Computed values

## Cu2CdSnS2Te2 [Fmm2, no. 42], under 1 GPa
GGA-PBEsol results
electronic density of states near the Fermi level (within about 0.2 eV): 0.078 states/eV per atom

## Sc3AgGa5 [P-62m, no. 189]
r²SCAN+D3(BJ) results
electronic density of states near the Fermi level (within about 0.2 eV): 0.405 states/eV per atom

## MgMnCo4Au2N2 [I4/mmm, no. 139]
GGA-PBEsol results
electronic density of states near the Fermi level (within about 0.2 eV): 0.828 states/eV per atom
electron spin polarization in an energy window around EF: -39.09 %
Hill-averaged shear modulus GH: 87.26 GPa
Hill-averaged Young's modulus: 228.4 GPa
C11: 369.6 GPa
C12: 148.4 GPa

## Pt5Pb [Cmmm, no. 65], with the lattice vectors of Pt5Ga
r²SCAN results
electronic density of states near the Fermi level (within about 0.2 eV): 0.799 states/eV per atom

## W4MoC4 [I4/m, no. 87], with the lattice vectors of Ta4MoC4
DFT-LDA results
electronic density of states near the Fermi level (within about 0.2 eV): 0.484 states/eV per atom

## PtNiGeSi [Pmc2_1, no. 26]
GGA-PBEsol results
electronic density of states near the Fermi level (within about 0.2 eV): 0.257 states/eV per atom
Hill-averaged shear modulus GH: 79.55 GPa
Hill-averaged Young's modulus: 206.8 GPa
VRH Poisson's ratio: 0.300
polycrystalline P-wave velocity: 5.149 km s⁻¹
S-wave velocity of the polycrystalline material: 2.753 km s⁻¹

## WCu3Al4 [Cmmm, no. 65]
LDA (VWN) results
electronic density of states near the Fermi level (within about 0.2 eV): 0.327 states/eV per atom

## Ta2TiGeSi5 [C2, no. 5]
GGA-PBEsol results
electronic density of states near the Fermi level (within about 0.2 eV): 0.247 states/eV per atom
Hill-averaged shear modulus GH: 140.5 GPa
Hill-averaged Young's modulus: 333.8 GPa
VRH Poisson's ratio: 0.188
polycrystalline P-wave velocity: 6.764 km s⁻¹
S-wave velocity of the polycrystalline material: 4.194 km s⁻¹